DFT results

Crystal  Symmetry  Theory  Computed lowest direct band-gap energy E_dir [eV]
Pb3ZrHf2O9  Amm2  r²SCANh  4.005